AgInSSe in I2₁2₁2₁, orthorhombic
functional: an optimally tuned hybrid (PBE-based, with a spin-orbit correction)
computed difference between the minimum direct gap and the fundamental gap with the optimally tuned hybrid functional: 0.00 eV

MgO₆Tb₂Ti in P2₁/c, monoclinic
functional: an optimally tuned hybrid (PBE-based)
remark: 4f levels left out
computed difference between the minimum direct gap and the fundamental gap with the optimally tuned hybrid functional: 0.15 eV
tuned fraction of short-range exact exchange: 25.7 %
second central moment of the Wannier function used in the tuning procedure: 1.28 Å²

AlF₆MgRb in Imma, orthorhombic
functional: an optimally tuned hybrid (PBE-based, with a spin-orbit correction)
computed difference between the minimum direct gap and the fundamental gap with the optimally tuned hybrid functional: 0.20 eV

Al₂GeN₄Zn in Pmn2₁, orthorhombic
functional: an optimally tuned hybrid (PBE-based, with a spin-orbit correction)
computed difference between the minimum direct gap and the fundamental gap with the optimally tuned hybrid functional: 0.00 eV